First-principles data

With r2SCAN+rVV10, we obtain for As2S7 (Imm2) a crystallographic density D_x of 2.67 g/cm3, an energy relative to the most stable decomposition products of 54 meV/atom and an atomization energy per atom of 3.12 eV atom⁻¹.

With r2SCAN meta-GGA, we obtain for Pd2Pt2Cu5Au11 (P4/mmm) a crystallographic density D_x of 16.46 g/cm3, an energy relative to the most stable decomposition products of 33 meV/atom, an atomization energy per atom of 3.88 eV atom⁻¹ and a DOS at the Fermi level of 0.33 per eV per atom.

With r2SCAN meta-GGA, we obtain for Li7Sr8Mg3Ga8Al14N31 (P1) a crystallographic density D_x of 4.24 g/cm3.

Calculations on chromatite (calcium chromate) with r2SCAN+U yield a crystallographic density D_x of 3.17 g/cm3 and an energy relative to the most stable decomposition products of -159 meV/atom. Experimentally, CaCrO4 (I41/amd) has a density of 3.12 g/cm³.

With r2SCAN+rVV10, we obtain for Bi4RhNi (P2_1/c) a crystallographic density D_x of 11.70 g/cm3, an energy relative to the most stable decomposition products of 78 meV/atom, an atomization energy per atom of 3.53 eV atom⁻¹ and a DOS at the Fermi level of 0.62 per eV per atom.

With r2SCAN+rVV10, we obtain for Hg11GdPSe4S7 (Pc) a crystallographic density D_x of 7.66 g/cm3, an energy relative to the most stable decomposition products of 123 meV/atom and an atomization energy per atom of 2.34 eV atom⁻¹.

Calculations on ZnBe3O4 (I-42m) with r2SCAN+rVV10 yield a crystallographic density D_x of 4.10 g/cm3, an energy relative to the most stable decomposition products of 79 meV/atom and an atomization energy per atom of 5.67 eV atom⁻¹.

With r2SCAN+rVV10, we obtain for Al2HgGeAs4 (I-42m) a crystallographic density D_x of 5.49 g/cm3, an energy relative to the most stable decomposition products of 37 meV/atom and an atomization energy per atom of 3.36 eV atom⁻¹.

With r2SCAN meta-GGA, we obtain for ThY15N16 (Im-3m) a crystallographic density D_x of 6.25 g/cm3, an energy relative to the most stable decomposition products of -2 meV/atom, an atomization energy per atom of 6.46 eV atom⁻¹ and a DOS at the Fermi level of 0.08 per eV per atom.

Calculations on Ga3InSe5 (P3m1) with r2SCAN+rVV10 yield a crystallographic density D_x of 5.30 g/cm3, an energy relative to the most stable decomposition products of 23 meV/atom and an atomization energy per atom of 3.47 eV atom⁻¹.

Calculations on Al5Ni8Mn7 (I4/mmm) with r2SCAN meta-GGA yield a crystallographic density D_x of 6.63 g/cm3, an energy relative to the most stable decomposition products of 2 meV/atom, an atomization energy per atom of 4.33 eV atom⁻¹ and a DOS at the Fermi level of 0.47 per eV per atom.

Calculations on V5PtNa18Cl36 (P2) with HSE06 hybrid DFT yield a crystallographic density D_x of 2.30 g/cm3 and an energy relative to the most stable decomposition products of 26 meV/atom.

With r2SCAN+U, we obtain for V2BiNaO8 (C2/m) a crystallographic density D_x of 4.34 g/cm3 and an energy relative to the most stable decomposition products of 88 meV/atom.

Calculations on Cr23C6-type Ni21Sc2B6 with r2SCAN meta-GGA yield a crystallographic density D_x of 8.04 g/cm3, an energy relative to the most stable decomposition products of -12 meV/atom, an atomization energy per atom of 5.29 eV atom⁻¹ and a DOS at the Fermi level of 0.51 per eV per atom.

With r2SCAN meta-GGA, we obtain for MnFeOs3 (Cmcm) a crystallographic density D_x of 17.06 g/cm3, an energy relative to the most stable decomposition products of 97 meV/atom, an atomization energy per atom of 6.40 eV atom⁻¹ and a DOS at the Fermi level of 0.64 per eV per atom.

Calculations on Mo4NbAs4 (I4/m) with r2SCAN meta-GGA yield a crystallographic density D_x of 8.30 g/cm3, an energy relative to the most stable decomposition products of 3 meV/atom, an atomization energy per atom of 4.90 eV atom⁻¹ and a DOS at the Fermi level of 0.30 per eV per atom.